## bond scission in Al(C2H5)3* to give Al(C2H5)2* and C2H5* on Al-terminated RuAl(100) with a pre-existing Cl adlayer of 5.6 atoms per nm², supercell area of 1.07 nm²
harmonic transition-state theory on r2SCAN+rVV10//rev-vdW-DF2 results
remark: the same calculation in rev-vdW-DF2 missed its lab check on clean surfaces' barriers; the search may have missed a lower arrangement of the layer; may be too fast, as any rise to the separated fragments isn't counted
base-10 logarithm of the forward reaction rate constant in s⁻¹ at 200 °C: 9.1
base-10 logarithm of the forward reaction rate constant in s⁻¹ at 300 °C: 9.8
base-10 logarithm of the forward reaction rate constant in s⁻¹ at 400 °C: 10.4

## the reaction Rh(CO)2* → Rh(CO)* + CO* on Rh(111)
harmonic transition-state theory on r2SCAN+rVV10//rev-vdW-DF2 results
remark: the same calculation in rev-vdW-DF2 missed its lab check on barriers; a ligand is bound by another atom than usual; the slab's lower magnetic state isn't used
base-10 logarithm of the forward reaction rate constant in s⁻¹ at 200 °C: 9.4
base-10 logarithm of the forward reaction rate constant in s⁻¹ at 300 °C: 10.1
base-10 logarithm of the forward reaction rate constant in s⁻¹ at 400 °C: 10.5

## the reaction Ir(C2H4)2(Cp)* → Ir(C2H4)(Cp)* + C2H4* on Ir(111) precovered with 3.7 NH per nm², 1.61 nm² cell
harmonic transition-state theory on RPBE//rev-vdW-DF2 results
remark: the layer has a lower arrangement that the search missed; the search may have missed a lower arrangement of the layer; a lower path, on which other bonds change too, may exist; DFT didn't follow the whole path; may be too fast, as any rise to the separated fragments isn't counted
base-10 logarithm of the forward reaction rate constant in s⁻¹ at 200 °C: -12.5
base-10 logarithm of the forward reaction rate constant in s⁻¹ at 300 °C: -8.2
base-10 logarithm of the forward reaction rate constant in s⁻¹ at 400 °C: -5.2
log10 of the reactive sticking coefficient at 300 °C, neglecting site blocking by the layer: -27.2

## elementary step Al(CH3)3* ⟶ Al(CH3)2* + CH3* on Al3Ti(110) (Al termination) precovered with 3.6 N(CH3)2/nm², supercell area of 1.4 nm²
harmonic transition-state theory on RPBE//rev-vdW-DF2 results
remark: an adsorbed state may be short-lived; it may split as it lands; the layer rearranges into a higher form than its reference, and a lower one may exist; the barrier may be far too high, as the top wasn't joined to the reactant; no saddle, as the path falls straight to the products; further bonds break past the saddle; the reactant is unbound in this method, so this means little
base-10 logarithm of the forward reaction rate constant in s⁻¹ at 200 °C: -7.8
base-10 logarithm of the forward reaction rate constant in s⁻¹ at 300 °C: -4.7
base-10 logarithm of the forward reaction rate constant in s⁻¹ at 400 °C: -2.5

## surface reaction Hf(NH2)F_ads → Hf(NH2)_ads + F_ads on HfN(100), Hf/N termination
harmonic transition-state theory on optB88-vdW//rev-vdW-DF2 results
remark: the same calculation in rev-vdW-DF2 missed its lab check on barriers
base-10 logarithm of the forward reaction rate constant in s⁻¹ at 200 °C: -4.4
base-10 logarithm of the forward reaction rate constant in s⁻¹ at 300 °C: -1.4
base-10 logarithm of the forward reaction rate constant in s⁻¹ at 400 °C: 0.7
lg(k_rev/s⁻¹) at 300 °C, site-normalised, unit coverages: 6.6

## decomposition of Si3H8* to SiH3SiH2* + SiH3* on acac-covered Ni/Si-terminated NiSi(111) at 1.9 acac/nm², 1.54 nm² cell, acac: acetylacetonate
harmonic transition-state theory on RPBE//rev-vdW-DF2 results
remark: an adsorbed state may be short-lived; the surface itself rearranges; only an estimate, as no saddle converged; the reactant is unbound in this method, so this means little
base-10 logarithm of the forward reaction rate constant in s⁻¹ at 200 °C: -5.9
base-10 logarithm of the forward reaction rate constant in s⁻¹ at 300 °C: -3.1
base-10 logarithm of the forward reaction rate constant in s⁻¹ at 400 °C: -1.1

## SiH2I2* → SiHI2* + H* on CoSi(100) (Co/Si-terminated) with 2.6 nm⁻² of preadsorbed acetylacetonate, 1.56 nm² cell, acac: acetylacetonate
harmonic transition-state theory on rev-vdW-DF2 results
remark: this method missed its lab check on clean surfaces' barriers; it may split as it lands
base-10 logarithm of the forward reaction rate constant in s⁻¹ at 200 °C: 11.7
base-10 logarithm of the forward reaction rate constant in s⁻¹ at 300 °C: 12.0
base-10 logarithm of the forward reaction rate constant in s⁻¹ at 400 °C: 12.2

## reaction Ni(CH2CHCH2)(Cp)* → Ni(cyclo[CCHCHCHCH])(CH2CHCH2)* + H* on Si-terminated NiSi2(111) precovered with 15.6 Ni per nm², supercell area of 1.15 nm²
harmonic transition-state theory on optB88-vdW//rev-vdW-DF2 results
remark: the same calculation in rev-vdW-DF2 missed its lab check on clean surfaces' barriers; may be too fast, as any rise to the separated fragments isn't counted
base-10 logarithm of the forward reaction rate constant in s⁻¹ at 200 °C: 3.6
base-10 logarithm of the forward reaction rate constant in s⁻¹ at 300 °C: 5.3
base-10 logarithm of the forward reaction rate constant in s⁻¹ at 400 °C: 6.6
log10 of the reactive sticking probability at 300 °C: 0.0

## SiH2CH3* dissociation to SiHCH3* + H* at the (111) surface of platinum
harmonic transition-state theory on RPBE//rev-vdW-DF2 results
remark: no saddle was found on the path; a reactant or product has no intact minimum; further bonds break past the saddle
base-10 logarithm of the forward reaction rate constant in s⁻¹ at 200 °C: 13.0
base-10 logarithm of the forward reaction rate constant in s⁻¹ at 300 °C: 13.1
base-10 logarithm of the forward reaction rate constant in s⁻¹ at 400 °C: 13.1

## elementary step SiH2Cl2* → SiH2Cl* + Cl* on the Cl-precovered (9.0 per nm²) Si-terminated CoSi2(111) surface, supercell area of 1.12 nm²
harmonic transition-state theory on r2SCAN+rVV10//rev-vdW-DF2 results
remark: the same calculation in rev-vdW-DF2 missed its lab check on clean surfaces' barriers; the surface itself rearranges; the barrier may be too high, as the path starts above the reactants' lowest state; may include a further rebuilding of the surface
base-10 logarithm of the forward reaction rate constant in s⁻¹ at 200 °C: -24.6
base-10 logarithm of the forward reaction rate constant in s⁻¹ at 300 °C: -18.5
base-10 logarithm of the forward reaction rate constant in s⁻¹ at 400 °C: -14.2

## the reaction N2O* → NO* + N* on Ru(0001) precovered with 1.9 (MeCp) per nm², 1.59 nm² cell
harmonic transition-state theory on RPBE//rev-vdW-DF2 results
base-10 logarithm of the forward reaction rate constant in s⁻¹ at 200 °C: 11.8
base-10 logarithm of the forward reaction rate constant in s⁻¹ at 300 °C: 12.0
base-10 logarithm of the forward reaction rate constant in s⁻¹ at 400 °C: 12.1
lg(k_rev/s⁻¹) at 300 °C, site-normalised, unit coverages: -7.4
log10 of the reactive sticking coefficient at 300 °C, neglecting site blocking by the layer: -2.6

## the reaction IrCl(CO)3* + H* → Ir(CO)3* + HCl* on Al/Ir-terminated IrAl(110) precovered with 7.8 H per nm², 1.02 nm² cell
harmonic transition-state theory on optB88-vdW//rev-vdW-DF2 results
remark: the same calculation in rev-vdW-DF2 missed its lab check on clean surfaces' barriers; a bond is so stretched that an adsorbate may be little more than its pieces; an adsorbed state may be short-lived; the layer rearranges into a higher form than its reference, and a lower one may exist; may be too fast, as any rise to the separated fragments isn't counted
log10 k_fwd (s⁻¹ per site, unit coverages) at 200 °C: 0.4
log10 k_fwd (s⁻¹ per site, unit coverages) at 300 °C: 2.5
log10 k_fwd (s⁻¹ per site, unit coverages) at 400 °C: 4.0

## decomposition of surface-bound SiH2Cl2 to surface-bound SiHCl2 and H on Si-terminated MnP-type RhSi(011) (b < a < c) bearing a F precoverage of 10.1 per nm², supercell area of 1.58 nm²
harmonic transition-state theory on r2SCAN+rVV10//rev-vdW-DF2 results
remark: the same calculation in rev-vdW-DF2 missed its lab check on clean surfaces' barriers; the surface itself rearranges; the layer rearranges into a lower form than its reference; the layer has a lower arrangement that the search missed; counts from the reactant's rearranged layer; may include a further rebuilding of the surface
base-10 logarithm of the forward reaction rate constant in s⁻¹ at 200 °C: 11.6
base-10 logarithm of the forward reaction rate constant in s⁻¹ at 300 °C: 11.6
base-10 logarithm of the forward reaction rate constant in s⁻¹ at 400 °C: 11.6

## reaction HCl* → Cl* + H* on Si-terminated PtSi(011) (axes b < a < c) precovered with 10.1 Si per nm², supercell area of 1.58 nm²
harmonic transition-state theory on rev-vdW-DF2 results
remark: this method missed its lab check on clean surfaces' barriers
base-10 logarithm of the forward reaction rate constant in s⁻¹ at 200 °C: 12.2
base-10 logarithm of the forward reaction rate constant in s⁻¹ at 300 °C: 12.2
base-10 logarithm of the forward reaction rate constant in s⁻¹ at 400 °C: 12.2
lg(k_rev/s⁻¹) at 300 °C, site-normalised, unit coverages: -0.6
log10 of the reactive sticking probability at 300 °C: -0.1

## reaction ZrCp2Cl* → ZrCp2* + Cl* on Al-terminated D023-ZrAl3(110)
harmonic transition-state theory on r2SCAN+rVV10//rev-vdW-DF2 results
remark: the same calculation in rev-vdW-DF2 missed its lab check on barriers; the barrier may be far too high, as the path may not begin at the reactant's lowest pose
base-10 logarithm of the forward reaction rate constant in s⁻¹ at 200 °C: 4.1
base-10 logarithm of the forward reaction rate constant in s⁻¹ at 300 °C: 5.6
base-10 logarithm of the forward reaction rate constant in s⁻¹ at 400 °C: 6.6
lg(k_rev/s⁻¹) at 300 °C, site-normalised, unit coverages: 5.5

## surface reaction SiF3_ads → SiF2_ads + F_ads on Ti5Si3(0001), Si/Ti termination
harmonic transition-state theory on RPBE//rev-vdW-DF2 results
remark: the program warned about an electronic state
base-10 logarithm of the forward reaction rate constant in s⁻¹ at 200 °C: 3.0
base-10 logarithm of the forward reaction rate constant in s⁻¹ at 300 °C: 4.9
base-10 logarithm of the forward reaction rate constant in s⁻¹ at 400 °C: 6.1
lg(k_rev/s⁻¹) at 300 °C, site-normalised, unit coverages: 0.4

## surface reaction SiBrN(CH3)2* → SiN(CH3)2* + Br* over ZrSi2(021), Si-terminated, axes c < a < b
harmonic transition-state theory on r2SCAN+rVV10//rev-vdW-DF2 results
remark: the same calculation in rev-vdW-DF2 missed its lab check on barriers; the barrier may be too low, as DFT didn't follow the whole path
base-10 logarithm of the forward reaction rate constant in s⁻¹ at 200 °C: 10.1
base-10 logarithm of the forward reaction rate constant in s⁻¹ at 300 °C: 10.5
base-10 logarithm of the forward reaction rate constant in s⁻¹ at 400 °C: 10.8
lg(k_rev/s⁻¹) at 300 °C, site-normalised, unit coverages: 2.5

## the reaction RhCl(CO)2* → RhCl(CO)* + CO* on Al/Rh-terminated RhAl(110) precovered with 3.0 CH3CH(CH2)CH3 per nm², 1.01 nm² cell
harmonic transition-state theory on RPBE//rev-vdW-DF2 results
remark: may be too fast, as any rise to the separated fragments isn't counted
base-10 logarithm of the forward reaction rate constant in s⁻¹ at 200 °C: 10.3
base-10 logarithm of the forward reaction rate constant in s⁻¹ at 300 °C: 10.8
base-10 logarithm of the forward reaction rate constant in s⁻¹ at 400 °C: 11.2
log10 of the reactive sticking coefficient at 300 °C, neglecting site blocking by the layer: -1.8

## *CH2CCHCCH → *CH2CCH + *CHC on the Al-terminated (100) facet of NiAl
harmonic transition-state theory on optB88-vdW//rev-vdW-DF2 results
remark: the same calculation in rev-vdW-DF2 missed its lab check on barriers
base-10 logarithm of the forward reaction rate constant in s⁻¹ at 200 °C: -0.8
base-10 logarithm of the forward reaction rate constant in s⁻¹ at 300 °C: 1.7
base-10 logarithm of the forward reaction rate constant in s⁻¹ at 400 °C: 3.4
lg(k_rev/s⁻¹) at 300 °C, site-normalised, unit coverages: -1.0
log10 of the reactive sticking probability at 300 °C: 0.0

## reaction Cu(hfac)(cod)* + O* → Cu(cyclo[CH2CH2CHCHCH2CHCHCH])(hfac)* + OH* on Cu(111), cod: 1,5-cyclooctadiene, hfac: hexafluoroacetylacetonate
harmonic transition-state theory on optB88-vdW//rev-vdW-DF2 results
remark: the same calculation in rev-vdW-DF2 missed its lab check on barriers; a lower minimum lies just before the saddle
log10 k_fwd (s⁻¹ per site, unit coverages) at 200 °C: 7.9
log10 k_fwd (s⁻¹ per site, unit coverages) at 300 °C: 8.8
log10 k_fwd (s⁻¹ per site, unit coverages) at 400 °C: 9.4

## reaction MoH2Cp2* → MoHCp2* + H* on Si-terminated tetragonal MoSi2(112) precovered with 7.3 H per nm², supercell area of 1.65 nm²
harmonic transition-state theory on optB88-vdW//rev-vdW-DF2 results
remark: the same calculation in rev-vdW-DF2 missed its lab check on clean surfaces' barriers; the surface itself rearranges; may be too fast, as any rise to the separated fragments isn't counted
base-10 logarithm of the forward reaction rate constant in s⁻¹ at 200 °C: 6.6
base-10 logarithm of the forward reaction rate constant in s⁻¹ at 300 °C: 7.7
base-10 logarithm of the forward reaction rate constant in s⁻¹ at 400 °C: 8.5

## dissociation SiHCl3* → SiCl3* + H* on the Ni-terminated δ-Ni2Si(100) surface (axis setting b < a < c) precovered with 22.9 Ni atoms per nm², supercell area of 1.05 nm²
harmonic transition-state theory on r2SCAN+rVV10//rev-vdW-DF2 results
remark: the same calculation in rev-vdW-DF2 missed its lab check on clean surfaces' barriers; may include the slab's own magnetism; an adsorbed state may be short-lived; it may split as it lands; the saddle is mainly another motion than the bond's breaking; may be too fast, as any rise to the separated fragments isn't counted
base-10 logarithm of the forward reaction rate constant in s⁻¹ at 200 °C: 12.0
base-10 logarithm of the forward reaction rate constant in s⁻¹ at 300 °C: 12.1
base-10 logarithm of the forward reaction rate constant in s⁻¹ at 400 °C: 12.1

## CH3CCH* → CH3CC* + H* on η2-CuAl(001) (Al/Cu-terminated, axis convention b < c < a)
harmonic transition-state theory on optB88-vdW//rev-vdW-DF2 results
remark: the same calculation in rev-vdW-DF2 missed its lab check on barriers
base-10 logarithm of the forward reaction rate constant in s⁻¹ at 200 °C: -3.1
base-10 logarithm of the forward reaction rate constant in s⁻¹ at 300 °C: -0.2
base-10 logarithm of the forward reaction rate constant in s⁻¹ at 400 °C: 1.8
lg(k_rev/s⁻¹) at 300 °C, site-normalised, unit coverages: 4.3
log10 of the reactive sticking probability at 300 °C: -0.1

## elementary step MoCl4* → MoCl3* + Cl* on the Cl-precovered (7.4 per nm²) Si-terminated Mo3Si(110) surface, supercell area of 1.35 nm²
harmonic transition-state theory on optB88-vdW//rev-vdW-DF2 results
remark: the same calculation in rev-vdW-DF2 missed its lab check on clean surfaces' barriers; the layer rearranges into a higher form than its reference, and a lower one may exist; may be too fast, as any rise to the separated fragments isn't counted
base-10 logarithm of the forward reaction rate constant in s⁻¹ at 200 °C: 9.3
base-10 logarithm of the forward reaction rate constant in s⁻¹ at 300 °C: 9.9
base-10 logarithm of the forward reaction rate constant in s⁻¹ at 400 °C: 10.2